First-principles data

crystal	system	functional	remark	result
α-cristobalite SiO2(101) with 4.9 single silanols per nm²	etch step (*O)Si(CH3)3 + H2O(g) → *OH + Si(CH3)3(OH)(g) (H2O breaking the last Si-O back bond), 1.63 nm² cell	HSE06-D3(BJ)//r²SCAN+rVV10	not checked against measurements	adsorption energy before reaction (negative if bound) -0.63 eV; reaction energy (from the separated reactants to the separated products) 0.52 eV; reaction energy (from the separated reactants to the adsorbed products, before desorption) -0.44 eV; desorption energy of the gaseous product 0.96 eV
clean silicon (001) surface with a 2×1 reconstruction	reaction Si3H8(g) → SiH(SiH3)2* + H* (dissociative adsorption) at neighbouring atoms of two dimers in one row (bare Si and bare Si), slab model with a 2.36 nm² lateral cell	HSE06-D3(BJ)//r²SCAN+rVV10	not checked against measurements	adsorption energy before reaction (negative if bound) -1.01 eV